| Crystal | Symmetry | System | Functional | Result |
|---|---|---|---|---|
| orthorhombic W2B3 | Imm2, no. 44 | neutral vacant W site (Va_W) (10-fold site), 25-atom supercell | TM | density of states N(E) averaged over approximately EF ± 0.4 eV 0.237 states/eV per atom |
| rhombohedral Mn3FeSi4 | R3, no. 146 | substitutional Ru on the Fe site (Ru_Fe), 1 of 4 replaced | r2SCAN | density of states N(E) averaged over approximately EF ± 0.4 eV 0.408 states/eV per atom; spin polarization P close to the Fermi level -41.15 %; total spin magnetic moment of the cell 28.74 μB; maximum atom-resolved spin moment 2.367 μB |